DFT results

At the r²SCAN on HSE06 geometries level, Sn on Si's site next to interstitial Fe in diamond cubic Si [Fd-3m] (charge +1, spin 3/2, about C2v symmetry, nucleus: Fe with 9 Si at 2.42 to 2.79 Å and 1 Sn at 2.76 Å, part of the defect and with the most spin) shows a spin density integrated over the atom's Voronoi cell of 2.572 electrons.